Calculations on CsBi₂ClF₆ (P3̄m1, no. 164) with r2SCAN+rVV10 yield a net spin moment of 0.00 Bohr magnetons per atom.

With HSE06 hybrid DFT, we obtain for CsLiSiP2 (I-4m2) a calculated band gap of 1.17 eV.

With HSE06 hybrid DFT, we obtain for K3Nb3O6(BO3)2 (P31m) a calculated smallest direct band-gap energy Eg,dir of 3.97 eV.

Calculations on RbNiO₂ (Cmcm, no. 63) with r2SCAN+rVV10 yield a mass density of 3.89 g/cm3 and an atomization energy per atom of 4.19 eV atom⁻¹.

With HSE06 hybrid DFT, we obtain for Cs₂CaScBr₆ (P6̄m2, no. 187) a calculated band gap of 1.30 eV.

With r2SCAN+U, with Eu²⁺ and U = 5 eV, we obtain for EuIrPt (Imma, no. 74) a bottom of the unoccupied 4f states (r2SCAN+U) of 9.0 eV and a position of the highest occupied 4f level (r2SCAN+U) of -0.9 eV.

With r2SCAN meta-GGA, we obtain for Mo₂Be₁₀C₇ (R3̄m, no. 166) a net spin moment of 0.00 Bohr magnetons per atom.

With r2SCAN meta-GGA, we obtain for Pa₂Ru₂Sn (Cmmm, no. 65) an E_form of -0.63 eV atom⁻¹.

With an optimally tuned hybrid (PBE-based), we obtain for Tl3TaS4 (I-43m) a tuned short-range Fock exchange fraction α of 21.7 % and a spread Ω of the Wannier function used in the optimal tuning of 2.99 Å².

Calculations on double perovskite Cs₂AgInF₆ with PBE0 yield a calculated band gap of 5.05 eV.

Calculations on KMn₄AsS₃ (Amm2, no. 38) with r2SCAN meta-GGA yield a net spin moment of 0.00 Bohr magnetons per atom.

Calculations on SrB2O3F2 (P21) with G0W0 with the Bethe-Salpeter equation (from r2SCAN) (remark: estimated for the indirect exciton, with the direct one at 10.43 eV) yield a calculated optical bandgap at the G0W0/BSE level of 9.85 eV.

Calculations on Sc2AlSi2 (I4/mmm) with DFT (PBE) yield a mass density of 2.83 g/cm3, an E_hull (compound itself excluded from the hull) of 426 meV/atom, an atomization energy per atom of 4.44 eV atom⁻¹ and a density of states at the Fermi level of 0.62 per eV per atom.

Calculations on NaCu2VSe4 (P2) (no spin) with r2SCAN+rVV10 yield an E_form of -0.69 eV atom⁻¹.

With r2SCAN meta-GGA, we obtain for ScOs2O6 (C2/m) a volume per atom of 11.2 Å^3/atom.

With r2SCAN meta-GGA, we obtain for Be₂₈Al₃C₁₄N₃ (Imm2, no. 44) a volume per atom of 7.2 Å^3/atom.